DFT results

B on the Si site at the coincidence interface between B20 CoSi(001) and Ti-terminated TiN(111), substitutional solute on the Si sublattice at 1.1 Å from the interfacial plane, 1.15 nm² per solute, 6:15 supercell matching, rotation 0°, in-plane strain in TiN of 1.5% and -2.4%; DFT-r2SCAN (remark: not checked against measurements; an idealized interface, with no sites tried inside the TiN; the host has moments that may be an artifact; the interface was relaxed in a higher electronic state); impurity segregation energy with respect to a substitutional lattice site in bulk CoSi (negative if bound) -0.62 eV
Al on the Co site at the coincidence interface between B20 CoSi(001) and O-terminated α-quartz SiO2(0001), one solute per 1.54 nm² of interface, lattice-matched at 8:7 surface cells with a 0° twist, mismatch strain of 2.9% and 1.8% taken up by SiO2; RPBE (remark: not checked against measurements; an idealized interface, with no sites tried inside the SiO2; the partner has distorted; the host has moments that may be an artifact; the interface was relaxed in a higher electronic state); E_seg,min (from a substitutional site in bulk CoSi, negative if bound) -2.47 eV